Calculated properties

Calculations on Pd3AgCu2 [P4/mmm] with PET-OMAD-S (machine-learned potential) (remark: without LO-TO splitting) yield an ω<sub>max</sub>(Γ) of 230 1/cm.
Calculations on Li1 Mg1 Sr2 [P4mm, no. 99] with GGA-PBEsol (remark: without LO-TO splitting) yield an ω<sub>max</sub>(Γ) of 259 1/cm.
With MACE-MPA-0 (machine-learned potential), we obtain for Ga3 Ge2 Zn1 Zr3 [P-62m, no. 189] (remark: without LO-TO splitting) an ω<sub>max</sub>(Γ) of 228 1/cm.
With HSE, we obtain for Ge1 Rb2 S4 Zn1 [I-42m, no. 121] (remark: without LO-TO splitting) an ω<sub>max</sub>(Γ) of 400 1/cm.
Calculations on Pb3S2Se [I4/mmm] (at 4 GPa) with r²SCAN (remark: without LO-TO splitting) yield an ω<sub>max</sub>(Γ) of 202 1/cm.
Calculations on As2 Nb5 P4 Ta1 [Imm2, no. 44] (biaxial ε<sub>∥</sub> = -3%, (001) plane) with PET-OMAD-S (machine-learned potential) (remark: without LO-TO splitting) yield an ω<sub>max</sub>(Γ) of 398 1/cm.
With MACE-MPA-0 (machine-learned potential), we obtain for Pd1 Zn2 Zr3 [P4/mmm, no. 123] (remark: without LO-TO splitting) an ω<sub>max</sub>(Γ) of 167 1/cm.
Calculations on Hg2 Mg1 S4 Sn1 [I-42m, no. 121] with r²SCAN (remark: without LO-TO splitting) yield an ω<sub>max</sub>(Γ) of 326 1/cm.
With HSE, we obtain for TaMoN2 [Pmm2] (remark: without LO-TO splitting) an ω<sub>max</sub>(Γ) of 627 1/cm.
Calculations on Hf1 Te2 [P-3m1, no. 164] (at 1 GPa) with HSE06+D3(BJ) (remark: without LO-TO splitting) yield an ω<sub>max</sub>(Γ) of 202 1/cm.
Calculations on As1 Ga2 In3 N4 [R3m, no. 160] (+2.25% strain along [0001], no Poisson relaxation) with GGA-PBEsol (remark: without LO-TO splitting) yield an ω<sub>max</sub>(Γ) of 616 1/cm.
Calculations on Al3 In1 P2 Sb2 [Cm, no. 8] (applied [010]–[001] shear of +2.25%) with GGA-PBEsol (remark: without LO-TO splitting) yield an ω<sub>max</sub>(Γ) of 388 1/cm.
Calculations on Ga1 N4 Sc3 [I4/mmm, no. 139] with r²SCAN (remark: without LO-TO splitting) yield an ω<sub>max</sub>(Γ) of 573 1/cm.
With N12, we obtain for FePdPt2 [P4/mmm] (+1.5% uniaxial strain along [110]) (remark: without LO-TO splitting) an ω<sub>max</sub>(Γ) of 213 1/cm.
With r²SCAN, we obtain for As2 In7 P5 [R3m, no. 160] (remark: without LO-TO splitting) an ω<sub>max</sub>(Γ) of 332 1/cm.
With MACE-MPA-0 (machine-learned potential), we obtain for Hg2 S1 Se2 Zn1 [Imm2, no. 44] (remark: without LO-TO splitting) an ω<sub>max</sub>(Γ) of 234 1/cm.